Calculated properties

Calculations on one impact of a neutral 25 eV Cl atom on bare Si(100), with buckled dimers (p(2×2)) (incident along the normal, on a line that passes 1.79 Å from Si at the top and 0.84 Å from Si 1.4 Å below the top, slab at 0 K) with r2SCAN molecular dynamics (remark: one trajectory, not a mean) yield a greatest depth of the Cl (below the host's highest atom, negative above it) of 2.06 Å, a closest approach of the projectile to any Si atom of 1.60 Å and a greatest recoil energy of any of the slab's Si atoms of 8.73 eV.